First-principles data

Compound	Symmetry	Functional	Remark	Result
LaRh5Si2	Immm, No. 71	DFT-r2SCAN	-	3p orbital population per Si atom (occupied states) 2.6; mean energy of the filled silicon 3p states measured from the Fermi level -4.22 eV
NaNdO2	I41/amd, No. 141	DFT-HSE06	4f levels left out	calculated min. direct gap 4.97 eV